Within EAM (force field), W3Au (Fm-3m, no. 225) is found to have a volume of 17.0 Å³ per atom.

Mg2Zn3S3Te2 (R3m, no. 160) was studied in HSE06, where its volume equals 24.6 Å³ per atom.

InGaAs2 (Cmmm, no. 65) was studied in r²SCAN, where its volume equals 26.8 Å³ per atom.

MgTi2Ni3 (P4/mmm, no. 123) was studied in PBEsol, where its volume equals 13.6 Å³ per atom.